DFT results

tetragonal K2BiOF5 (I4mm, no. 107)
functional: SevenNet-0 (machine-learned potential)
ΔHf: -2.11 eV atom⁻¹

tetragonal Sc4Au6CuPd (I4mm, no. 107)
functional: DFT-LDA
remark: doubtful: it includes the strain energy of another functional's geometry
ΔHf: -0.80 eV atom⁻¹

Ta2WMoN4 (Amm2)
functional: GGA-PBEsol
ΔHf: -0.87 eV atom⁻¹

NaCu2Ag3Cl6 (C2)
functional: r2SCAN meta-GGA
ΔHf: -0.81 eV atom⁻¹

BaPt4O8 (R-3m)
functional: HSE06 hybrid DFT
remark: doubtful: it includes the strain energy of another functional's geometry
ΔHf: -0.67 eV atom⁻¹

rhombohedral In3Ga3Al2P8 (R3m, no. 160)
functional: PET-OMAD-S (machine-learned potential)
ΔHf: -0.34 eV atom⁻¹

orthorhombic BaMgTe2 (Cmcm, no. 63)
functional: r2SCAN meta-GGA
ΔHf: -1.54 eV atom⁻¹

CS2 (Pa-3)
functional: rVV10
ΔHf: 0.13 eV atom⁻¹

Hf2TiN2 (R-3m)
functional: GGA-PBEsol
ΔHf: -1.54 eV atom⁻¹

tetragonal LaN2 (I4/mmm, no. 139)
functional: GGA-PBEsol
ΔHf: -0.99 eV atom⁻¹

hexagonal Mg2V3O8 (P6_3mc, no. 186)
functional: r2SCAN meta-GGA
remark: doubtful: the cells may differ in a second way, such as a distortion that only some of them made, so their differences needn't come from the stated change
ΔHf: -2.73 eV atom⁻¹

trigonal BaSrZn2SiGe (P3m1, no. 156)
functional: DFT-LDA
ΔHf: -0.49 eV atom⁻¹

Na2TlPS4 (I-42m)
functional: GGA-PBEsol
ΔHf: -0.72 eV atom⁻¹

rhombohedral BaAsH (R3m, no. 160)
functional: GGA-PBEsol
ΔHf: -0.75 eV atom⁻¹

rhombohedral K2AuF (R-3m, no. 166)
functional: HSE06 hybrid DFT
ΔHf: -1.42 eV atom⁻¹

trigonal Al4SeS3Cl4 (P3m1, no. 156)
functional: PET-OMAD-S+D3(BJ) (machine-learned potential)
ΔHf: -1.28 eV atom⁻¹

tetragonal AgAu5Cd2 (I4/mmm, no. 139)
functional: HSE06 hybrid DFT
ΔHf: -0.15 eV atom⁻¹

rhombohedral In3Al2P2As3 (R3m, no. 160)
functional: GGA-PBEsol
ΔHf: -0.28 eV atom⁻¹

CuZn2Al (Pmm2)
functional: GGA-PBEsol
ΔHf: -0.05 eV atom⁻¹

monoclinic NaLa2RuO6 (C2/m, no. 12)
functional: HSE06 hybrid DFT
remark: not the ground state
ΔHf: -2.45 eV atom⁻¹

tetragonal Ru3ZnSiGe (I4/mmm, no. 139)
functional: PET-OMat-S (machine-learned potential)
ΔHf: -0.28 eV atom⁻¹

tetragonal Mg2ScCu (I4/mmm, no. 139)
functional: BLYP
ΔHf: -0.18 eV atom⁻¹

hexagonal Ti3GaC2 (P6_3/mmc, no. 194)
functional: HSE06 hybrid DFT
ΔHf: -0.98 eV atom⁻¹

orthorhombic In5N2PSb2 (Imm2, no. 44)
functional: MACE-MPA-0 (machine-learned potential)
ΔHf: 0.10 eV atom⁻¹

monoclinic Ge4C (C2/m, no. 12)
functional: DFT-LDA
ΔHf: 0.38 eV atom⁻¹

Sc3GaAl2N6 (P3m1)
functional: r²SCAN+SOC
ΔHf: -1.51 eV atom⁻¹

MgYPdRh (F-43m)
functional: MS2
ΔHf: -0.68 eV atom⁻¹

orthorhombic InGa2As3 (Imm2, no. 44)
functional: PET-OMat-S (machine-learned potential)
ΔHf: -0.29 eV atom⁻¹

BaCF (C2/m)
functional: rev-vdW-DF2
remark: doubtful: it includes the strain energy of another functional's geometry
ΔHf: -2.00 eV atom⁻¹

tetragonal HfSc3Ga4Sb4 (I4mm, no. 107)
functional: PET-OMAD-S (machine-learned potential)
ΔHf: -0.53 eV atom⁻¹

Rb2SiF2Cl4 (C2/m)
functional: PET-MAD-S 1.6 (machine-learned potential)
ΔHf: -2.32 eV atom⁻¹

orthorhombic Pt3Pd3Ag3AlIn2 (Cmm2, no. 35)
functional: DFT-LDA
remark: doubtful: it includes the strain energy of another functional's geometry
ΔHf: -0.38 eV atom⁻¹